Formula & Space group & System & Method & Remark & Result \\
\hline
Ca$_{2}$WMoO$_{8}$ (calcium tungsten molybdenum oxide) & C2, monoclinic & [010] axis strained uniaxially by -1.2% & PBE & doubtful & electron effective mass 4.69 m₀ \\
YTaS$_{4}$ (yttrium tantalum sulfide) & P$\bar{4}$m2, tetragonal & - & PBEsol & - & density 5.413 g/cm^3; average nearest-neighbour interatomic distance 2.544 angstrom; lattice parameter a 4.329 angstrom; unit-cell parameter c 6.517 angstrom; d$_{avg}$ (S site to first-shell neighbours) 2.830 angstrom \\